- amorphous SiO2 with a free OH density of 1.4 nm⁻², etch step (*O)3Si(OH) + H2O(g) + H2O(g) → (*O)2Si(OH)2 + *OH + H2O(g) (H2O breaking the Si-O back bond, with a second H2O as the proton's relay), at the Si that starts bonded to O at 1.62, O at 1.63, O at 1.65 and O at 1.66 Å, whose 1.66 Å bond breaks, 1.45 nm² cell: HSE06-D3(BJ)//r2SCAN+rVV10 (remark: one patch of a glass that a learned potential made; one site of one small amorphous model; the surface is metastable, as it has a lower form) calculated gap between the highest occupied and lowest unoccupied levels of the thin slab before reaction, including surface states 6.90 eV, slab HOMO energy vs. vacuum before the reaction step -8.95 eV, position of the slab's lowest empty level prior to reaction, with the vacuum level set to zero -2.05 eV, calculated electronic gap of the thin slab model at the TS geometry, counting surface states 6.40 eV, calculated thin-slab band gap including surface states after the reaction step and removal of any gaseous product 7.10 eV, position of the slab's highest occupied electronic level after the step and loss of any gaseous product (vacuum level set to zero) -8.98 eV
- a-Si3N4 with 4.3 NH2/nm² and 4.3 NH/nm², etch step (*N)2(*NH)SiF + HF(g) + HF(g) → (*N)2SiF2 + *NH2 + HF(g) (HF breaking the Si-N back bond (to *NH), with a second HF as the proton's relay), at the Si that starts bonded to F at 1.61, N at 1.70, N at 1.78 and N at 1.82 Å, whose 1.70 Å bond breaks, 1.16 nm² cell: HSE06-D3(BJ)//r2SCAN+rVV10 (remark: its edge-sharing tetrahedra may be unusually reactive; one patch of a glass that a learned potential made; one site of one small amorphous model; the path runs on past a lower adduct; the surface is metastable, as it has a lower form) calculated thin-slab band gap including surface states after the reaction step and removal of any gaseous product 4.53 eV, position of the slab's highest occupied electronic level after the step and loss of any gaseous product (vacuum level set to zero) -5.53 eV, lowest unoccupied energy level of the slab relative to vacuum after the reaction step and removal of any gaseous product -1.00 eV